Simulation summary

GGA-PBEsol gives CoSi31 in R3 (close pair) (remark: doubtful: the moment doesn't fit the electron count, so bands are partly filled on this k-mesh) a net magnetic moment of the simulation cell (spin only) of 1.252 Bohr magnetons and a highest spin magnetic moment among all atomic sites of 0.946 Bohr magnetons. vdW-DF-C09 predicts that a neutral Pt-on-S antisite defect (PtS) (site 5 of 5) in ordered SnPtS₃.₅Te₀.₅ in Cm (relative to the pure elements, supercell of 24 atoms) (remark: doubtful: it includes the strain energy of another functional's geometry) has a formation energy of 2.25 eV. GGA-PBEsol gives Nb₂VO₆ in C2/m a volume of 12.1 Å^3/atom. Stillinger-Weber (force field) predicts that ordered Cd₀.₆Zn₀.₄Se₀.₂Te₀.₈ in R3m has a lowest Γ-point phonon frequency excluding acoustic modes (imaginary reported as negative) of 29.62 cm^-1.